* trigonal SrSnSeO6 in P312: r2SCAN ρ_calc 5.137 g cm⁻³, average nearest-neighbor distance ⟨d_NN⟩ 1.921 Å, lattice parameter a 5.155 Å, c-axis lattice parameter 5.355 Å, average Sr-site bond length (6 nearest neighbors) 2.533 Å
* tetragonal CrMoNi8 in P4/m: PET-OMat-S (machine-learned potential) enthalpy of formation -0.06 eV atom⁻¹
* Ba2ScBiO6 in R-3, +1% biaxial strain in the (0001) plane: M05-2X calculated min. direct gap 6.821 eV
* Ni2AuAg in Fm-3m, on the lattice of Ni2AuSn: PBEsol density of electronic states g(E) within roughly 0.2 eV on either side of the Fermi level 1.485 states/eV per atom, average Fermi velocity 1.771 10⁵ m/s, spin polarization P close to the Fermi level -53.93 %, maximum spin magnetic moment on a single atom 0.240 μ_B
* tetragonal SrAg2P4 in I4/mmm: PET-MAD-S 1.6 (machine-learned potential) Hill shear modulus 21.65 GPa, aggregate Young's modulus Y (VRH) 58.04 GPa, elastic stiffness coefficient c11 104.1 GPa, elastic stiffness coefficient c12 27.38 GPa, elastic stiffness coefficient c13 44.93 GPa, elastic stiffness coefficient c33 105.7 GPa
* PbTiF6 in Fm-3m: PBEsol elastic stiffness coefficient c44 5.39 GPa, ν_VRH 0.352
* orthorhombic LaCaNiCu in Amm2: HSE06 (remark: doubtful) average Fermi velocity 4.401 10⁵ m/s
* orthorhombic Ni2Fe3 in Immm: MEAM (force field) lowest optical phonon frequency at Γ (imaginary shown as negative) -48.62 cm⁻¹
* orthorhombic Fe3NiB2 in Fmm2: LDA total magnetic moment per atom 0.92 μ_B/atom
* cubic Ca4Ru in Pm-3m: PBEsol+DMFT largest local d moment surviving at long times in the paramagnet 0.109 μ_B, max. d-shell μ_inst 1.156 μ_B, quasiparticle mass enhancement 1.051
* orthorhombic Rh3PtAl4 in Pmmm: HSE06 lowest optical phonon frequency at Γ (imaginary shown as negative) 96.58 cm⁻¹
* tetragonal ZnInAlS4 in I-4: r2SCAN lowest optical phonon frequency at Γ (imaginary shown as negative) 94.11 cm⁻¹, mean phonon thermal conductivity κ_ph at a temperature of 300 K 10.15 W m-1 K-1, lattice thermal conductivity perpendicular to the c axis at 300 K 9.797 W m-1 K-1, average lattice thermal conductivity of the isotopically pure crystal at 300 K 10.35 W m-1 K-1